DFT results

When chlorine replacing carbon (Cl_C) in Ti4CN3 [R-3m, #166] (1 in 4) is calculated with DFT (PBEsol), the substitutional energy is 1.67 eV.

We ran LAK on boron replacing silicon (B_Si) (site 4 of 5) in SnSi13 [R3, #146] (1 in 26) (remark: doubtful: it includes the strain energy of another functional's geometry) and found that its substitutional energy is 1.13 eV.

We ran DFT (PBEsol) on W substituting for Mo in MoFe2B4 [Immm] (1 in 5) and found that its substitutional energy is 0.36 eV.

When gallium replacing aluminum (Ga_Al) in zinc-blende AlP [F-43m, #216] (1 in 16) is calculated with PET-MAD-S 1.6 (machine-learned potential), the substitutional energy is 0.44 eV.

When gallium replacing silicon (Ga_Si) in fluorite-type CoSi2 (1 in 16) is calculated with MACE-MPA-0 (machine-learned potential), the substitutional energy is 0.51 eV.

When Cd substituting for Al in LaYAl2O6 [R32] (1 in 8) is calculated with DFT-LDA, the substitutional energy is 8.58 eV.

When aluminum replacing carbon (Al_C) in LiC [Immm, #71] (under -1.5% of biaxial strain in the (100) plane, 1 in 16) is calculated with PET-OMat-S (machine-learned potential), the substitutional energy is 2.82 eV.

We ran DFT-LDA on O substituting for C (site 1 of 3) in Ti6C5N [C2/m] (1 in 15) and found that its substitutional energy is -4.58 eV.

When niobium replacing molybdenum (Nb_Mo) in wulfenite (PbMoO4) (1 in 4) is calculated with r2SCAN meta-GGA, the substitutional energy is -0.17 eV.

When bismuth replacing hafnium (Bi_Hf) (4-fold site) in ordered HfSn0.5Si0.5O4 [I-4m2, #119] (1 in 4) is calculated with MACE-MPA-0 (machine-learned potential), the substitutional energy is 7.90 eV.

We ran DFT (PBE) on Pd substituting for Au (site 3 of 3) in Cu4InAu3Sn4 [P4mm] (1 in 6) and found that its substitutional energy is -0.27 eV.

When copper replacing iridium (Cu_Ir) in C15 YIr2 [Fd-3m, #227] (1 in 16) is calculated with PET-MAD-S 1.6 (machine-learned potential), the substitutional energy is 0.50 eV.

We ran r2SCAN meta-GGA on scandium replacing titanium (Sc_Ti) (site 2 of 2) in orthorhombic La2Ti2O7 [Cmc21, #36] (1 in 8) and found that its substitutional energy is 2.16 eV.

When antimony replacing germanium (Sb_Ge) (site 3 of 6) in Ge6Si [C2/m, #12] (1 in 36) is calculated with r2SCAN meta-GGA, the substitutional energy is 1.07 eV.

We ran PET-OMat-S (machine-learned potential) on cobalt replacing indium (Co_In) in ordered Sc0.5In0.5N [P4/mmm, #123] (1 in 8) and found that its substitutional energy is 0.88 eV.

When phosphorus replacing selenium (P_Se) (next to 3 Sc) in Pb2Sc2Se5 [P-3m1, #164] (1 in 20) is calculated with rev-vdW-DF2, the substitutional energy is 2.40 eV.